formula; symmetry; system; functional; remark; result
La₈Bi₃Te₄Se; R3̄m, rhombohedral; -; DFT-HSE06; -; density of states within about 0.4 eV of the Fermi level 0.425 states/eV per atom
Sc₂ZnGa; P4/mmm, tetragonal; -; DFT (LDA); -; density of states within about 0.4 eV of the Fermi level 0.683 states/eV per atom
Ca₄Au₃Sb; I4/mmm, tetragonal; neutral Sb vacancy defect, 32-atom simulation cell; DFT-HSE06; -; density of states within about 0.4 eV of the Fermi level 0.411 states/eV per atom
MoSi2-type Ti₂Pd; -; -; r2SCAN+SOC; -; density of states within about 0.4 eV of the Fermi level 0.692 states/eV per atom
Th₂Al₂C₃; Pnnm, orthorhombic; Th-site Zr, 1 in every 8 substituted; DFT-r2SCAN; -; density of states within about 0.4 eV of the Fermi level 0.122 states/eV per atom
MoP; P3m1, trigonal; P-site Br, 1 in every 18 substituted; r2SCAN+D3(BJ)-ATM; -; density of states within about 0.4 eV of the Fermi level 0.376 states/eV per atom
Ni₂Ge; P6₃/mmc, hexagonal; Ni-site As (11-fold site), 1 in every 24 substituted; HSEsol; -; density of states within about 0.4 eV of the Fermi level 0.306 states/eV per atom
YHf₅In₈; Cm, monoclinic; middle one of the dopant pairs; DFT-HSE06; -; density of states within about 0.4 eV of the Fermi level 0.539 states/eV per atom
Mn₄GaGe₃; R3, rhombohedral; neutral Ge vacancy defect, 32-atom simulation cell; DFT-PBEsol; -; "density of states within about 0.4 eV of the Fermi level 0.819 states/eV per atom; spin polarisation near the Fermi level -2.26 %; net spin moment of the cell 27.93 μB; largest spin moment on one atom 2.376 μB"
TiCu₉In₂; R3̄m, rhombohedral; In-site Ge, 1 in every 8 substituted; HISS; -; density of states within about 0.4 eV of the Fermi level 0.342 states/eV per atom
CsCl-type RhIn; Pm-3m; Hf substituting for Rh, 1 in 16; DFT (LDA); -; density of states within about 0.4 eV of the Fermi level 0.550 states/eV per atom
L12 VPd₃; -; vanadium-site Mo, 25% Mo doping; DFT (LDA); doubtful: the average over energy may be far from the value at the Fermi level itself, and can even change the other way; "density of states within about 0.4 eV of the Fermi level 0.997 states/eV per atom; spin polarisation near the Fermi level 65.85 %"
Hf₃NbN₄; R3̄m, rhombohedral; -; r2SCAN+SOC; doubtful; density of states within about 0.4 eV of the Fermi level 0.328 states/eV per atom
D1a WNi₄; -; -; PBEsol+SOC; -; density of states within about 0.4 eV of the Fermi level 1.000 states/eV per atom
Nb₅Ru₃; P4/mmm, tetragonal; -; DFT-PBEsol; -; density of states within about 0.4 eV of the Fermi level 1.104 states/eV per atom
RuGa₂Al₆; P31m, trigonal; neutral antisite Al on the Ga sublattice, 27-atom simulation cell; r2SCAN-L; -; density of states within about 0.4 eV of the Fermi level 0.282 states/eV per atom
3R-TaSe₂; -; -; DFT (LDA); -; density of states within about 0.4 eV of the Fermi level 0.669 states/eV per atom
CaMg₁₄Hf; P6̄m2, hexagonal; neutral Mg vacancy defect (next to 12 Mg), 32-atom simulation cell; BLYP; -; density of states within about 0.4 eV of the Fermi level 0.574 states/eV per atom
HfTa₂AlC₂; P6₃/mmc, hexagonal; -; DFT-PBEsol; -; "density of states within about 0.4 eV of the Fermi level 0.273 states/eV per atom; shear modulus (Hill average) 149.8 GPa; Young's modulus (Hill average) 364.7 GPa; elastic constant C11 408.2 GPa; elastic constant C12 114.4 GPa; elastic constant C13 132.5 GPa"
Co₃Ni₂O₈; C2/m, monoclinic; neutral O vacancy defect (next to 3 Co), 26-atom simulation cell; DFT-PBEsol; -; "density of states within about 0.4 eV of the Fermi level 0.698 states/eV per atom; spin polarisation near the Fermi level 13.06 %; net spin moment of the cell 3.967 μB; largest spin moment on one atom 1.213 μB"
1T-TiTe2; P-3m1; Al substituting for Ti, 1 in 9; HSE06+D3(BJ); -; density of states within about 0.4 eV of the Fermi level 0.224 states/eV per atom
Y5Si3; P63/mcm; Na substituting for Y (15-fold site), 1 in 20; DFT-PBEsol; -; density of states within about 0.4 eV of the Fermi level 0.666 states/eV per atom
NbW₂CrN₂; P4mm, tetragonal; -; SCAN+rVV10; -; "density of states within about 0.4 eV of the Fermi level 0.325 states/eV per atom; spin polarisation near the Fermi level 5.91 %; largest spin moment on one atom 2.080 μB"
SrMg₂PtSi; I4mm, tetragonal; Pt-site Au, 1 in every 5 substituted; DFT-r2SCAN; -; density of states within about 0.4 eV of the Fermi level 0.377 states/eV per atom